DFT results

compound & space group & theory & net magnetization [μ_B/atom] \\
\hline
Cs2MgO6Te2 & No. 166 & r2SCAN+rVV10 & 0.00 \\